Calculated properties

crystal, space group, system, functional, result
Pt2 Si3, #194, +1.6% (0001) biaxial strain, LAK, N(E) within ~0.2 eV of E_F 0.259 states/eV per atom
Ni2 Pd1 Sn1, #216, in the Ni2CuSn lattice, r2SCAN+rVV10, N(E) within ~0.2 eV of E_F 0.561 states/eV per atom; mean carrier speed at the Fermi energy 5.910 10⁵ m/s; highest spin magnetic moment among all atomic sites 0.000 Bohr magnetons
NiAs-type CrSb, P63/mmc, -, r2SCAN+rVV10, magnetic moment per atom 1.54 μ_B/atom
AuCuV2Se4, P-6m2, on the lattice of AuCuV2S4, AM05, computed electronic band gap 0.00 eV